{"compound": "monoclinic ZrPtS4", "space_group": "#10", "method": "MACE-MPA-0 (machine-learned potential)", "remark": "doubtful: it includes the strain energy of another functional's geometry", "enthalpy of formation [eV/atom]": -0.79}
{"compound": "hexagonal TiMoS4", "space_group": "#187", "method": "PET-MAD-S 1.6 (machine-learned potential)", "remark": "doubtful: it includes the strain energy of another functional's geometry", "enthalpy of formation [eV/atom]": -1.16}
{"compound": "cubic Ti4C3N", "space_group": "#221", "method": "RPBE", "enthalpy of formation [eV/atom]": -1.06}
{"compound": "rhombohedral ScNbO2", "space_group": "#166", "method": "DFT (PBEsol)", "enthalpy of formation [eV/atom]": -2.34}
{"compound": "tetragonal Sr2ZrNbO6", "space_group": "#123", "method": "DFT (PBE)", "remark": "doubtful: it includes the strain energy of another functional's geometry", "enthalpy of formation [eV/atom]": -3.13}
{"compound": "Sr2CuTeO6", "space_group": "I4/m", "method": "SevenNet-0 (machine-learned potential)", "enthalpy of formation [eV/atom]": -1.84}
{"compound": "monoclinic Hf2Ti3CN4", "space_group": "#12", "method": "DFT (PBE)", "remark": "doubtful: it includes the strain energy of another functional's geometry", "enthalpy of formation [eV/atom]": -1.67}
{"compound": "BiSb3Te6", "system": "atomically thin sheet", "method": "DFT (PBE)", "enthalpy of formation [eV/atom]": -0.15}
{"compound": "L12 MnNi3", "space_group": "#221", "method": "DFT (PBEsol)", "enthalpy of formation [eV/atom]": -0.08}
{"compound": "hexagonal MoSnSe4", "space_group": "#187", "method": "rev-vdW-DF2", "enthalpy of formation [eV/atom]": -0.28}
{"compound": "hexagonal Ta2NbN3", "space_group": "#189", "method": "DFT (PBE)", "enthalpy of formation [eV/atom]": -1.18}
{"compound": "orthorhombic Ga2AlNAs2", "space_group": "#44", "method": "DFT (PBEsol)", "enthalpy of formation [eV/atom]": -0.31}
{"compound": "trigonal In2AsSb", "space_group": "#156", "method": "DFT (PBEsol)", "enthalpy of formation [eV/atom]": -0.10}
{"compound": "orthorhombic TiRhAl2", "space_group": "#26", "method": "SCAN", "remark": "doubtful: it includes the strain energy of another functional's geometry", "enthalpy of formation [eV/atom]": -0.71}
{"compound": "orthorhombic WRe3O12", "space_group": "#25", "method": "rVV10", "enthalpy of formation [eV/atom]": -1.76}
{"compound": "Pt8Ge3Si5", "space_group": "Cm", "method": "PET-OMat-S (machine-learned potential)", "enthalpy of formation [eV/atom]": -0.58}
{"compound": "hexagonal AlB5Sb6", "space_group": "#189", "method": "PBEsol+D3(BJ)", "remark": "doubtful: it includes the strain energy of another functional's geometry", "enthalpy of formation [eV/atom]": 0.93}
{"compound": "orthorhombic CsPbCl3", "space_group": "#38", "method": "optB86b-vdW", "remark": "doubtful: it includes the strain energy of another functional's geometry", "enthalpy of formation [eV/atom]": -1.71}
{"compound": "SnTe", "space_group": "F-43m", "method": "DFT (r2SCAN)", "remark": "doubtful: it includes the strain energy of another functional's geometry", "enthalpy of formation [eV/atom]": 0.06, "experiment": "SnTe (cubic, Fm-3m): formation enthalpy -61.1 kJ/mol"}
{"compound": "tetragonal Cu2TlS2", "space_group": "#139", "method": "DFT (PBE)", "enthalpy of formation [eV/atom]": -0.26}
{"compound": "rhombohedral Fe2Co4InGe", "space_group": "#166", "method": "DFT (PBE)", "enthalpy of formation [eV/atom]": -0.06}
{"compound": "ScSnSe2I", "space_group": "I-4m2", "method": "DFT (PBEsol)", "enthalpy of formation [eV/atom]": -0.89}
{"compound": "cubic Cs2SnI6", "space_group": "#225", "method": "PET-OMat-S (machine-learned potential)", "enthalpy of formation [eV/atom]": -1.06}
{"compound": "wurtzite AlP", "method": "PET-OMat-S (machine-learned potential)", "enthalpy of formation [eV/atom]": -0.63, "experiment": "AlP (F-43m): formation enthalpy -39.8 kcal/mol (298 K)"}
{"compound": "trigonal Al5GaN6", "space_group": "#157", "method": "DFT (LDA)", "remark": "doubtful: it includes the strain energy of another functional's geometry", "enthalpy of formation [eV/atom]": -1.62}
{"compound": "monoclinic Au3Cu5Sn8", "space_group": "#6", "method": "DFT (PBEsol)", "enthalpy of formation [eV/atom]": -0.13}
{"compound": "hexagonal Ta3C2", "space_group": "#194", "method": "SCAN", "remark": "doubtful: it includes the strain energy of another functional's geometry", "enthalpy of formation [eV/atom]": -0.37}
{"compound": "rhombohedral InGaAl2Se6", "space_group": "#146", "method": "DFT (PBE)", "enthalpy of formation [eV/atom]": -0.60}
{"compound": "HfZrGeO6", "space_group": "P3m1", "method": "SevenNet-0 (machine-learned potential)", "enthalpy of formation [eV/atom]": -2.61}
{"compound": "monoclinic ScSbSTe2", "space_group": "#6", "method": "DFT (PBEsol)", "enthalpy of formation [eV/atom]": -0.77}
{"compound": "tetragonal Pb2TiSnO6", "space_group": "#123", "method": "DFT (PBE)", "remark": "doubtful: it includes the strain energy of another functional's geometry", "enthalpy of formation [eV/atom]": -1.78}
{"compound": "Cd2YCP", "space_group": "P4mm", "method": "DFT (LDA)", "remark": "doubtful: it includes the strain energy of another functional's geometry", "enthalpy of formation [eV/atom]": 0.04}